{"formula": "free-standing Hf0.5Zr0.5O2 slab (parent phase: polar orthorhombic Pca21, orientation: (111), cation layers: 3)", "case": "polarization along c, alternating Hf and Zr planes, 4 O per 45 Å² cell on each surface replaced by 2 F each", "xc": "r2SCAN+rVV10", "remark": "not checked against measurements; it may have no barrier to the lower form; only metastable; the k-mesh can miss a band edge", "electron affinity (from the bulk band edge, polarization's negative face) [eV]": 5.40}
{"formula": "free-standing (110)-cut slab of CaF₂-type CeO2 (Fm-3m) containing 8 cation planes", "case": "replacement of 3 O by 2 N at an areal density of 1 per 42 Å² on each face", "xc": "one-shot HSE06 on r2SCAN+rVV10 orbitals and geometries", "remark": "not checked against measurements; one-shot gaps come out too wide in this compound; the k-mesh can miss a band edge", "electron affinity (mean of both faces) [eV]": 0.93, "calculated band gap (counting any surface states) [eV]": 3.74}